Simulation summary

Q: What does PBE give for a (010) slab of monoclinic bismuth antimonide (BiSb) (space group P2_1/m) (film thickness 4.5 Å)?
A: The average nearest-neighbor distance is 2.974 Å, the height difference between the highest and lowest nuclei in the film is 1.941 Å and the shortest nearest-neighbor distance is 2.932 Å.

Q: What does r2SCAN+rVV10 give for trigonal WMoSe2Te2 (space group P3m1)?
A: The lattice parameter along the a axis is 3.414 Å and the c-axis lattice parameter is 27.37 Å.

Task: estimate the PBEsol result for monoclinic Ga4Al2P3Sb3 (space group Cm) (remark: doubtful: it includes the strain energy of another functional's geometry).
Answer: formation enthalpy -0.2 eV per atom

Q: What does HSE06@PBE give for a 2D form of Hf2ZrS6?
A: The ionisation energy is 6.9 eV.

Task: estimate the PBE+D3(BJ) result for orthorhombic MgCdZnS3 (space group Cmc2_1).
Answer: electron effective mass 0.20 m_0

Q: What does PBE give for Zn-site Au in CsCl-type MnZn (on 1 of 16 sublattice sites)?
A: The energy of substitution is -0.2 eV.

Task: estimate the PBE+D3(BJ) result for N-site C in rhombohedral Al3NO3 (space group R-3m) (on 1 of 4 sublattice sites).
Answer: energy of substitution 5.0 eV

Task: estimate the rigid-ion Morse (force field) result for the (001) surface of MgSiO3 (space group C2/m) (22.2 Å film).
Answer: surface energy σ 1.6 J m⁻²

Task: estimate the PBE result for tetragonal AgBiMo2O8 (space group I-4).
Answer: crystallographic density D_x 6.332 g/cm3, average nearest-neighbor distance 1.912 Å, lattice parameter along the a axis 5.343 Å, c-axis lattice parameter 11.70 Å and Mo–neighbour distance averaged over the 4 closest atoms 1.791 Å

Task: estimate the PET-OMat-S (machine-learned potential) result for hexagonal Co3Ge2 (space group P-6m2).
Answer: volume per atom 13 Å³/atom

Task: estimate the PBE+D3 result for a (110) slab of 3C-carborundum (space group F-43m) (6.2 Å film with H-terminated surfaces).
Answer: electron affinity 2.7 eV

Task: estimate the WC result for CdAl5 (space group P2/m).
Answer: DOS within ~0.2 eV of E_F 0.390 states/eV per atom